DFT results

According to PBEsol+DMFT, VAl8 (I4/mmm) has a largest lasting moment of a d shell in the paramagnet of 0.984 μB, a largest instantaneous moment of a d shell of 2.146 μB and a mass enhancement of the quasiparticles of 1.475.
According to PBEsol+DMFT, MnPtAu2 (P4/mmm) (remark: not the ground state) has a largest lasting moment of a d shell in the paramagnet of 4.060 μB and a largest instantaneous moment of a d shell of 4.135 μB.
According to PBEsol+DMFT, FeCo5Zn2 (I4/mmm) has a largest lasting moment of a d shell in the paramagnet of 2.264 μB and a largest instantaneous moment of a d shell of 2.578 μB.
According to PBEsol+DMFT, Rh4NiCu (P3m1) has a largest lasting moment of a d shell in the paramagnet of 0.325 μB, a largest instantaneous moment of a d shell of 1.309 μB and a mass enhancement of the quasiparticles of 1.450.
According to PBEsol+DMFT, NiSiS (Pca21) has a largest lasting moment of a d shell in the paramagnet of 0.015 μB and a largest instantaneous moment of a d shell of 1.021 μB.
At the PBEsol+DMFT level, MnRuRhGe (F-43m) ((001) in-plane biaxial strain of -3%) shows a largest lasting moment of a d shell in the paramagnet of 3.565 μB and a largest instantaneous moment of a d shell of 3.729 μB.
At the PBEsol+DMFT level, NbSnO4 (Cmmm) shows a largest lasting moment of a d shell in the paramagnet of 0.260 μB, a largest instantaneous moment of a d shell of 1.440 μB and a mass enhancement of the quasiparticles of 1.250.
At the PBEsol+DMFT level, YMn2SnSi (I4mm) (uniaxially strained by +2% along [110], zero transverse strain) shows a largest lasting moment of a d shell in the paramagnet of 2.414 μB and a largest instantaneous moment of a d shell of 2.904 μB.
According to PBEsol+DMFT, CuGeOS (P4/nmm) has a largest lasting moment of a d shell in the paramagnet of 0.021 μB, a largest instantaneous moment of a d shell of 0.482 μB and a mass enhancement of the quasiparticles of 1.017.
At the PBEsol+DMFT level, Pb2RuTaO6 (P4/mmm) ((110) in-plane biaxial strain of -1%) shows a largest lasting moment of a d shell in the paramagnet of 0.538 μB, a largest instantaneous moment of a d shell of 1.351 μB and a mass enhancement of the quasiparticles of 1.812.
At the PBEsol+DMFT level, MnAl2Ge (Cmcm) ((010)-plane biaxial strain: +3%, cell clamped out of plane) shows a largest lasting moment of a d shell in the paramagnet of 0.755 μB, a largest instantaneous moment of a d shell of 2.048 μB and a mass enhancement of the quasiparticles of 1.943.
At the PBEsol+DMFT level, RuAg (Pm-3m) shows a largest lasting moment of a d shell in the paramagnet of 0.534 μB, a largest instantaneous moment of a d shell of 1.697 μB and a mass enhancement of the quasiparticles of 1.505.
According to PBEsol+DMFT, Ca2MnI6 (P-31m) (1 GPa) has a largest lasting moment of a d shell in the paramagnet of 4.865 μB and a largest instantaneous moment of a d shell of 4.879 μB.
According to PBEsol+DMFT, Fe3Ni4 (R3) has a largest lasting moment of a d shell in the paramagnet of 2.136 μB and a largest instantaneous moment of a d shell of 2.541 μB.
According to PBEsol+DMFT, FePd3Ni12 (P4/mmm) has a largest lasting moment of a d shell in the paramagnet of 2.561 μB and a largest instantaneous moment of a d shell of 2.779 μB.
According to PBEsol+DMFT, MgYRh2Ge2 (P-3m1) has a largest lasting moment of a d shell in the paramagnet of 0.000 μB, a largest instantaneous moment of a d shell of 1.127 μB and a mass enhancement of the quasiparticles of 1.053.
At the PBEsol+DMFT level, Ge3NbO8 (Cmmm) (using the Hf3NbO8 cell parameters) shows a largest lasting moment of a d shell in the paramagnet of 0.118 μB, a largest instantaneous moment of a d shell of 1.376 μB and a mass enhancement of the quasiparticles of 1.056.
At the PBEsol+DMFT level, NbGeO4 (Cmmm) ((001) in-plane biaxial strain of +1%) shows a largest lasting moment of a d shell in the paramagnet of 0.158 μB, a largest instantaneous moment of a d shell of 1.430 μB and a mass enhancement of the quasiparticles of 1.148.
According to PBEsol+DMFT, LaMn2In2B (P4/mmm) has a largest lasting moment of a d shell in the paramagnet of 2.731 μB and a largest instantaneous moment of a d shell of 3.109 μB.
According to PBEsol+DMFT, Ti4CuNi (P4/mmm) has a largest lasting moment of a d shell in the paramagnet of 0.110 μB, a largest instantaneous moment of a d shell of 1.674 μB and a mass enhancement of the quasiparticles of 1.221.
At the PBEsol+DMFT level, Cr3Ge (Fm-3m) shows a largest lasting moment of a d shell in the paramagnet of 0.628 μB, a largest instantaneous moment of a d shell of 2.108 μB and a mass enhancement of the quasiparticles of 1.604.
According to PBEsol+DMFT, TiPtGe (P42/mmc) has a largest lasting moment of a d shell in the paramagnet of 0.168 μB, a largest instantaneous moment of a d shell of 1.614 μB and a mass enhancement of the quasiparticles of 1.175.
At the PBEsol+DMFT level, MnRhPdGa (F-43m) shows a largest lasting moment of a d shell in the paramagnet of 3.945 μB and a largest instantaneous moment of a d shell of 4.043 μB.
At the PBEsol+DMFT level, SFMO (P4/mmm) (P4/mmm chemical order, 67% hetero-pairs) shows a largest lasting moment of a d shell in the paramagnet of 4.498 μB and a largest instantaneous moment of a d shell of 4.556 μB.